Simulation summary

According to r2SCAN+rVV10, Heusler Ba₂HgPb has a bulk modulus K of 29 GPa.
According to r2SCAN+rVV10, GdCu₂ [Imma, orthorhombic] has a bulk modulus K of 89 GPa.